DFT results

PET-OMat-S (machine-learned potential) predicts that orthorhombic CoAg6Cu5 (#71) has a lowest zone-center optical phonon frequency (negative if imaginary) of 65.63 cm-1.

r2SCAN meta-GGA gives antiperovskite Ba3SnO (uniaxial strain ε = +1.5% along [001]) a lowest zone-center optical phonon frequency (negative if imaginary) of 41.81 cm-1.

PET-OMAD-S (machine-learned potential) gives trigonal CdZn3S3Se (#156) a lowest zone-center optical phonon frequency (negative if imaginary) of 35.59 cm-1.

MACE-MPA-0 (machine-learned potential) gives cubic MnIrCoSn (#216) a lowest zone-center optical phonon frequency (negative if imaginary) of 149.8 cm-1.

HSE06 hybrid DFT predicts that tetragonal LiNi2Al (#123) has a lowest zone-center optical phonon frequency (negative if imaginary) of 174.7 cm-1.

GGA-PBEsol gives trigonal MgCd2HgSe4 (#156) a lowest zone-center optical phonon frequency (negative if imaginary) of 21.48 cm-1.

GGA-PBEsol predicts that TaCo3B2 (P6/mmm) has a lowest zone-center optical phonon frequency (negative if imaginary) of 91.50 cm-1.

HSE06 hybrid DFT predicts that tetragonal AgCu2AsSe4 (#121) has a lowest zone-center optical phonon frequency (negative if imaginary) of 27.19 cm-1.

SevenNet-l3i5 (machine-learned potential) predicts that Mg2AsSb3 (Cmc21) has a lowest zone-center optical phonon frequency (negative if imaginary) of 27.85 cm-1.

MACE-MPA-0 (machine-learned potential) predicts that La3Pt2O7 (I4/mmm) has a lowest zone-center optical phonon frequency (negative if imaginary) of -161.4 cm-1.

PET-MAD-S 1.6 (machine-learned potential) predicts that triclinic ZnSnGePAs (#1) has a lowest zone-center optical phonon frequency (negative if imaginary) of 64.24 cm-1.

MACE-MPA-0 (machine-learned potential) predicts that tetragonal VFeCoGe (#99) has a lowest zone-center optical phonon frequency (negative if imaginary) of 123.8 cm-1.